First-principles data

crystal, system, theory, remark, stable charge with the Fermi level at the VBM of Si [e], stable charge with the Fermi level at the CBM of Si [e]
H interstitial near the interfaces of ZrO2 on SiO2 on Si(001), "interface 2, first SiO2/ZrO2 contact, site 1.4 Å inside a-SiO2, coordinated by 1 O at q = +1, by 3 Zr at q = -1", TASK, one site in one model; shallow levels aren't counted; its depth differs with its charge, 1, -1
near-interface H interstitial in Si3N4/Si(111), "bonded to 2 Si (charge +1) or 1 Si (charge -1), 4.1 Å into Si from interface 2", TASK, one site in one model; shallow levels aren't counted; its depth differs with its charge, 1, -1
N vacancy with 2 F atoms added near the interface between Si2N2O and Si(001), at a depth of 0.2 Å in the Si from interface 1, HISS, one site in one model; shallow levels aren't counted, 3, 1
N replacing Si near the interface of SiO2 on Si(001), "1.5 Å from interface 2 into the Si, bonds to 2 O and 2 Si", TASK, one site in one model; shallow levels aren't counted; a nearby site is lower; a lower state of another sort isn't counted; includes a wider rearrangement of the stack; its rebonding leaves an atom further out short of a bond, 0.00, -1
V_O near the interfaces of a Hf0.5Zr0.5O2/SiO2 bilayer on Si(001), "2.6 Å into amorphous SiO2 from interface 4, the lower (001) face of Si against SiO2, site bonded to 2 Si", TASK, one site in one model; shallow levels aren't counted; includes a wider rearrangement of the stack, 2, 0.00
near-interface H interstitial in HfSiO4/Si(001), "0.2 Å inside a-HfSiO4, from interface 2, the lower Si(001)/a-HfSiO4 interface, bonded to 1 O in the +1 charge state and to 1 Si in the -1 state", HISS, one site in one model; shallow levels aren't counted; its depth differs with its charge, 1, -1
V_O–H complex near the Si(001)/Si4O5N2 interface, at a depth of 0.6 Å in the Si from interface 2, HISS, one site in one model; shallow levels aren't counted; a nearby site is lower; a lower state of another sort isn't counted, 1, -1
O vacancy with 2 H atoms added near the interface between HfO2 and Si(001), "depth 6.5 Å into a-HfO2 above interface 1, the upper Si(001) face", HISS, one site in one model; shallow levels aren't counted, 2, 0.00